DFT results

## monoclinic hafnia [P2<sub>1</sub>/c, no. 14], interstitial hafnium, net spin 1 μB at charge +1 and 0 μB at charge 0, in a metastable form at charge +1
DD-r²SCAN + one-dimensional multiphonon theory with HSE06 coupling results
remark: near or past the s-wave limit, so it only shows fast capture; depends on where the coupling is taken; such values missed their lab check badly, and real capture can be far faster
electron capture cross section by direct multiphonon emission at room temperature for the defect in charge state +1: 5.9e-15 cm²